[r2SCAN] barium cuprate (R-3m): net magnetization = 0.13 T, electron spin polarisation at ε_F = -100 %
[r2SCAN+rVV10] PuBr2F4 (P-1): net magnetization = 0.32 T, electron spin polarisation at ε_F = 81 %